| compound | symmetry | theory | remark | ΔH_mix relative to Sn4S5Se2Te (Cm) and Hf4S5Se2Te (Cm) [meV atom⁻¹] |
|---|---|---|---|---|
| triclinic HfSn3S5Se2Te | P1, no. 1 | DFT-PBE | - | 30.07 |
| Hf2Sn2S5Se2Te | P1 | DFT-r2SCAN | doubtful: it includes the strain energy of another functional's geometry | 48.06 |